DFT results

formula; symmetry; case; functional; mean transverse strain [%]
HgCdSSe; P3m1; uniaxial [11-20] strain of +0.75%; DFT-PBE; -0.271
PbSiGe2; P-4m2; -1% uniaxial strain along [110]; DFT-PBEsol; 0.341
ordered In0.5Ga0.5Se; R3m; uniaxial [1-100] strain of +1.5%; r²SCAN+D3(BJ); -0.405
HCdOCl; P6_3mc; uniaxial [11-20] strain of -1.2%; DFT-PBE; 0.455
Sn6AgCuAu4; P3m1; uniaxial [0001] strain of +0.5%; DFT-PBEsol; -0.144
Hg9Co2K; P6/mmm; uniaxial [1-100] strain of +2%; DFT-PBE; -0.786
WSiGe; P3212; -0.75% uniaxial strain along [0001]; DFT-r2SCAN; 0.236
dimagnesium silicate (Mg2SiO4); P-3m1; uniaxial [0001] strain of +2%; DFT-PBEsol; -0.466
GaAlN2; P3m1; -1% uniaxial strain along [1-100]; DFT-PBE; 0.237
Ni6CoMn; P4/mmm; uniaxial [110] strain of -2%; DFT-PBEsol; 0.536
Sn7Ir5; I4mm; uniaxial [001] strain of +1.5%; DFT-PBE; -0.372
NbTi9; P-6m2; uniaxial [0001] strain of -1.5%; DFT-r2SCAN; 0.431
TaWSe2Te2; P-6m2; uniaxial [1-100] strain of -0.8%; rev-vdW-DF2; 0.172
ordered MgSe0.75Te0.25; P3m1; uniaxial [1-100] strain of +1.6%; DFT-PBEsol; -0.583
LiInHf2O6; R3; -2% uniaxial strain along [0001]; DFT-PBEsol; 0.368
SnCdSb2; P3m1; uniaxial [0001] strain of +3%; DFT-PBEsol; -0.761
Bi2Se; P-3m1; uniaxial [11-20] strain of +1.2%; PBE+D3(BJ); -0.387
Mo2Sn2S7Se; P3m1; uniaxial [11-20] strain of +1%; PBE+D3(BJ); -0.241
MoTiS2Se2; P3m1; uniaxial [1-100] strain of -0.5%; PBE+D3(BJ); 0.116
NbP; I41md; -3% uniaxial strain along [110]; DFT-PBEsol; 0.788
strontium magnesium niobate (Sr3MgNb2O9); P-3m1; uniaxial [11-20] strain of +1%; DFT-PBE; -0.244
Mg4CdZnO6; P-3m1; +1% uniaxial strain along [11-20]; DFT-PBEsol; -0.240
ZrHfN2F2; P-4m2; uniaxial [110] strain of +1%; DFT-PBEsol; -0.182
α-Ga2O3; R-3c; -2% uniaxial strain along [0001]; DFT-r2SCAN; 0.479
Cd3ZnSe2Te2; P3m1; -1.5% uniaxial strain along [0001]; DFT-PBE; 0.478
SnZnPbSe4; I-4; uniaxial [001] strain of +2%; DFT-r2SCAN; -0.495
PtNi; R-3m; uniaxial [0001] strain of -1.2%; DFT-PBEsol; 0.317
TiCrN2; P4/mmm; uniaxial [001] strain of -3%; DFT-PBE; 0.467
Zr2HfLa4O12; R-3; uniaxial [11-20] strain of +1%; DFT-PBEsol; -0.331
MgAg4Cd2Sn; R-3m; -1.5% uniaxial strain along [0001]; DFT-PBE; 0.416
Mg2Co3Fe3C2; P4mm; uniaxial [110] strain of +1%; DFT-PBEsol; -0.279
ordered Bi2Se0.75S0.25; P3m1; uniaxial [0001] strain of +0.8%; DFT-PBE; -0.229